Computed values

LAK ΔSCF on r²SCAN geometries run on a-HfO2 between two TaN(001) contacts (4.8 extra O/nm²), Ta atom (bonded to 4 N at 2.10 to 2.28 Å and 1 O at 2.16 Å; 2.3 Å from the defect's centre; in the electrode's outer plane) at an N vacancy (0.3 Å outside the electrode's outer plane) in a stack (remark: atoms' shifts narrowly missed their lab check; one small model of the interface; the stack has a lower, rebuilt form; includes a wider rearrangement of the stack; atoms move off their sites) finished: change in the same atom's Ta 4f binding energy on introducing the defect = -0.69 eV
HSE06 ΔSCF on r²SCAN geometries run on monoclinic HfO2, barium-on-hafnium substitution adjacent to a tantalum-on-hafnium substitution, charge -1, atom: Ta with 7 O at 1.90 to 2.27 Å, part of the defect (remark: such values missed their lab check, which had only other elements; the frozen core may make Ta's shifts 10 to 20% too large) finished: Ta 4f BE shift referenced to the tantalum-on-hafnium defect with charge +1 = -0.74 eV
r²SCAN ΔSCF run on ordered Hf0.5Zr0.5O2 (space group No. 7), nitrogen-on-oxygen substitution adjacent to a tantalum-on-hafnium substitution, polar orthorhombic phase, Hf and Zr in alternate (001) planes, charge 0, on the O site with 2 Hf at 2.13 to 2.25 Å and 2 Zr at 2.13 to 2.26 Å, atom: Ta with 1 N at 1.97 Å and 6 O at 1.98 to 2.22 Å, part of the defect (remark: such values missed their lab check, which had only other elements; the frozen core may make Ta's shifts 10 to 20% too large) finished: Ta 4f BE shift referenced to the tantalum-on-hafnium defect with charge +1 = -0.81 eV, Ta 4f initial-state CLS vs. Ta_Hf (q = +1) = -0.69 eV, final-state contribution to the Ta 4f core-level shift relative to Ta on the Hf site in charge state +1 = -0.12 eV
r²SCAN ΔSCF run on 2H-WS2, tantalum-on-tungsten substitution adjacent to a tungsten-site vacancy, 2H polytype, at the measured lattice, charge -1, atom: Ta with 6 S at 2.40 to 2.46 Å and 1 W at 3.05 Å, part of the defect (remark: such values missed their lab check, which had only other elements; the frozen core may make Ta's shifts 10 to 20% too large) finished: Ta 4f BE shift referenced to the tantalum-on-tungsten defect with charge -1 = 0.35 eV, Ta 4f initial-state CLS vs. Ta_W (q = -1) = 0.34 eV, final-state contribution to the Ta 4f core-level shift relative to Ta on the W site in charge state -1 = 0.01 eV